{"compound": "F-terminated Si(100)-(2×1) (one F per dimer atom)", "system": "one impact of a neutral 15 eV Ar atom, incident along the normal, aimed at a point 0.1 Å from the highest Si atom, on a line that passes 0.59 Å from F 1.5 Å above the top and 0.10 Å from Si at the top, slab at 0 K, depths below the host's highest atom, negative above it", "method": "r2SCAN molecular dynamics", "remark": "one trajectory, not a mean", "E_kin,slab(t = 59.1 fs) [eV]": 8.58, "E_kin,slab(t = 99.9 fs) [eV]": 7.42, "E_kin,slab(t = 142.4 fs) [eV]": 3.82, "E_kin,slab(t = 184.4 fs) [eV]": 4.52, "E_kin,slab(t = 253.4 fs) [eV]": 4.81, "E_kin,slab(t = 286.4 fs) [eV]": 5.06}
{"compound": "baddeleyite (zirconium oxide)", "system": "substitutional carbon on the oxygen site, charge +1, spin 1/2, on the O site with 3 Zr at a mean 2.09 Å, about C1 symmetry, nucleus: Zr with 6 O at 2.08 to 2.26 Å and 1 C at 2.29 Å, 2.29 Å from the atom with the most spin", "method": "PBEsol on HSE06 geometries", "remark": "this charge is never the stable one", "⁹¹Zr quadrupole coupling constant CQ [MHz]": -52.3, "spin density integrated over the atom's Voronoi cell [electrons]": 0.021}
{"compound": "the reaction 4/3 CoAl(s) + [CoCl2]2(g) → 10/3 Co(s) + 2/3 [AlCl3]2(g)", "method": "RPBE//rev-vdW-DF2", "remark": "this method missed its lab check, putting depositions too far uphill", "reaction energy (electronic) [eV]": -3.78, "ΔG_rxn (200 °C, each gas at 1 bar) [eV]": -3.26, "ΔG_rxn (300 °C, each gas at 1 bar) [eV]": -3.15, "ΔG_rxn (400 °C, each gas at 1 bar) [eV]": -3.05}
{"compound": "gas-phase dissociative ionization e⁻ + nBu → 1-C4H8 + H⁺ + 2 e⁻", "system": "parent molecule: butyl radical", "method": "PBE0-D3(BJ)//ωB97X-D3(BJ)", "remark": "not checked against measurements", "reaction threshold energy from thermochemistry at 0 K [eV]": 15.14}
{"compound": "free pair of neutral hydrogen and arsenic atoms", "system": "lowest-lying state found, measured from the free-atom dissociation limit", "method": "scalar-relativistic CCSD(T)", "remark": "not checked against measurements", "interaction potential at an internuclear distance of 1.2 Å [eV]": -1.277, "interaction potential at an internuclear distance of 1.3 Å [eV]": -2.210}
{"compound": "sapphire (aluminium oxide)", "system": "pair made of substitutional zinc on the aluminum site and substitutional carbon on the aluminum site, charge 0, atom: C with 3 O at 1.28 to 1.32 Å, part of the defect", "method": "r²SCAN", "QTAIM atomic charge of C in the ground state [e]": 2.35}
{"compound": "atomic Ni adsorbed on Al/Ni-terminated NiAl(110) precovered with 2.1 I per nm²", "system": "0.94 nm² cell", "method": "r2SCAN+rVV10//rev-vdW-DF2", "remark": "the same calculation in rev-vdW-DF2 missed its lab check on clean surfaces", "ΔE_form vs. Ni(s) [eV]": 0.84, "ΔE_ads relative to the clean surface (positive = weaker adsorption) [eV]": -0.36}
{"compound": "amorphous InGaZnO4 (cooled at 270 K/ps)", "system": "H atom (of a hydroxyl; nearest O at 0.968 and 2.73 Å; its O has Ga at 1.93 Å (which has 4 O), Zn at 2.00 Å (4 O), Ga at 2.29 Å (5 O)) at interstitial H (charge +1; as a hydroxyl; nearest metals Ga at 2.5 Å, Zn at 2.5 Å, Ga at 2.7 Å, Ga at 3.4 Å and In at 3.4 Å)", "method": "LAK on r2SCAN geometries", "remark": "such values missed their lab check, which had only other elements; a learned potential made the glass", "²H NMR quadrupolar coupling parameter C_Q [MHz]": 0.297, "electric field gradient asymmetry parameter": 0.03}
{"compound": "amorphous SiO2 with a surface OH density of 4.1 nm⁻²", "system": "N atom (in a molecule with no bond to the surface; bonded to 2 C and Si; accepting an H bond from O) of intact adsorbed SiMe3(NEt2), coverage 0.69 × 10¹⁴ cm⁻²", "method": "r2SCAN ΔSCF on r2SCAN+rVV10 geometries", "remark": "not checked against measurements; one small patch, and a learned potential made the glass; the surface is metastable, as it has a lower form; at best metastable, as a reacted form is lower", "core-level N 1s binding-energy shift (relative to N bonded to 2 C and Si in gaseous SiMe3(NEt2)) [eV]": 0.93, "initial-state part of the N 1s shift (relative to N bonded to 2 C and Si in gaseous SiMe3(NEt2)) [eV]": 1.66, "final-state (screening) part of the N 1s shift (relative to N bonded to 2 C and Si in gaseous SiMe3(NEt2)) [eV]": -0.73}
{"compound": "titanium monoaluminide", "space_group": "No. 123", "system": "shear displacement of 1/6[11-2] across the (111) slip plane, stretched by 3% perpendicular to the plane, with the work term for that constant stress included", "method": "LDA on r2SCAN geometries", "remark": "not checked against measurements", "γus (normal relaxation only) [mJ/m²]": 284, "generalized stacking fault energy (GSFE) at the end of the slip path, relaxed only normal to the fault plane [mJ/m²]": 186}
{"compound": "otherwise H-covered 4H-SiC(000-1) with bilayer steps", "system": "reaction Cl* + H* → HCl(g) (recombinative desorption) at an atom of a step's edge and a top atom bonded to it (Si-Cl and C-H), 2.62 nm² cell", "method": "HSE06-D3(BJ)//r2SCAN+rVV10", "remark": "not checked against measurements", "reaction energy including product desorption [eV]": 4.04, "energy of reaction to the adsorbed products (desorption not included) [eV]": 3.64, "energy needed to release the adsorbed product into the gas phase [eV]": 0.40}
{"compound": "gallium(III) nitride", "system": "interstitial magnesium atom, direction-averaged, q = +2, n_def = 1e20 cm⁻³, carrier-phonon scattering not included", "method": "HSE06 (partly with r2SCAN force constants) + T-matrix and Boltzmann transport", "remark": "the same calculation in r2SCAN missed its lab check on dopants that give free carriers; the defect's scattering is probably a little low", "lattice thermal conductivity κL at room temperature with the defect modeled as a massless force-constant perturbation [W/(m K)]": 127}
{"compound": "bare NiSi(010), in the setting Pnma, whose b is the shortest axis", "system": "Cl atom (in Cl4Si2; bonded to Si, and to Si of the surface) of reacted Si2Cl6 (split into Cl4Si2 (on Ni and Si) and 2 × Cl (on Si)), coverage 0.89 per nm²", "method": "PBEsol ΔSCF on r2SCAN+rVV10 geometries", "remark": "its lab check passed, but had no case like this; the thin slab distorts; the surface is metastable, as it has a lower form; other products may be lower", "Cl 2p3/2 core-electron binding energy (CEBE) from EF on a scale anchored to one measured line [eV]": 199.50}
{"compound": "B–Sc pair replacing two host Al atoms at the 180° domain wall lying in the (10-10) plane of wurtzite (P6_3mc) AlN", "system": "zigzag IDB* with a defect of charge 0 per 93 Å² of wall, located at (0.333, 0.667, 0) and (-0.333, 0.333, -0.5) in non-polar parent coordinates", "method": "r2SCAN on r2SCAN+rVV10 geometries", "remark": "not checked against measurements", "trapping energy of the defect at the domain wall, positive if attractive [eV]": 0.128, "magnitude of the defect energy difference between the two domains [eV]": 0.085}
{"compound": "aqueous species IrCl(H2O)5³⁺", "system": "S = 1/2 state in an octahedral environment", "method": "B3LYP-D4/C-PCM with no outer waters", "iridium–chlorine bond length [Å]": 2.247, "shortest Ir–OH2 bond length [Å]": 2.011, "longest Ir–OH2 bond length [Å]": 2.056}
{"compound": "AlAs", "space_group": "F-43m", "system": "interstitial H at the antiphase boundary on (110), after sliding sideways from the ideal structure, charge +1", "method": "PBEsol on r2SCAN geometries", "remark": "not checked against measurements", "E_seg at the most favorable fault site, negative for attraction to the fault [eV]": -1.309}